Crystal  Space group  Case  Functional  Remark  Result  experiment
MgCd2Se3  #71  lattice parameters set to Ca2MgSe3 values  HSE06 hybrid DFT  -  computed E_g^dir 0.801 eV  -
C10H7Sb3  #2  at 3 GPa  vdW-DF3-opt1  -  computed band gap 0.00 eV  -
Cd3Hg2ZnS6  P3m1  -  GGA-PBEsol  -  bulk modulus B 63 GPa  -
ordered CdS0.75Se0.25  #25  -  rev-vdW-DF2  -  density of states within about 0.2 eV of the Fermi energy 0.042 states/eV per atom  -
NaCoBa2N  #123  -  BEEF-vdW  -  ΔE_f -0.13 eV per atom  -
alpha-MoB2  P6/mmm  -  SevenNet-0 (machine-learned potential)  -  elastic stiffness c44 10.55 GPa; ν (Hill average) 0.436; isotropic aggregate V_P 7.101 km/s; transverse wave speed c_T in a polycrystalline solid 2.388 km/s; Θ_D (elastic) 390.4 K  MoB2 (phase not stated): Debye temperature = 534 K (calorimetric, low temperature, acoustic modes only convention, low-temperature heat capacity)
NiPd2Si2  #156  -  r2SCAN meta-GGA  -  density of states within about 0.2 eV of the Fermi energy 0.608 states/eV per atom  -
TiK2Br4I2  #12  -  GGA-PBEsol  -  reciprocal of the direction-averaged inverse hole effective mass 1.017 m_e; optical transition energy (median) 3.559 eV  -
barium titanium selenide (BaTiSe3)  #156  -  SevenNet-l3i5 (machine-learned potential)  -  ΔE_f -1.22 eV per atom  -
Mo4Cr2Nb3  #164  -  GGA-PBEsol  without LO-TO splitting  maximum zone-center phonon frequency (no LO-TO splitting) 266 cm^-1  -
HfCo2Si2  #139  -  r2SCAN+rVV10  -  density of states within about 0.2 eV of the Fermi energy 0.436 states/eV per atom  -
BiScO4  #65  +1% (010) biaxial strain, out-of-plane dimension fixed  MN12-SX  -  computed E_g^dir 1.965 eV; optical transition energy (median) 8.190 eV  -
Pt4Ti2HfSb4  #40  -  TPSS  doubtful: it includes the strain energy of another functional's geometry  relative energy vs. I-42m ordering -2.659 meV per atom  -
In5Hf3  #47  -  SCAN  -  computed band gap 0.00 eV  -
AlNi2Cu5  C2/m  at 10 GPa  r2SCAN meta-GGA  -  maximum first-shell bond length around aluminum 2.521 Å; ΔV/V -5.036 %  -
RhPd3La4  #2  under biaxial strain of -2% in the (001) plane  MACE-MPA-0 (machine-learned potential)  -  E_strained − E_unstrained 4.406 meV per atom; direction-averaged in-plane stress σ_ip (positive for tension) -1.356 GPa  -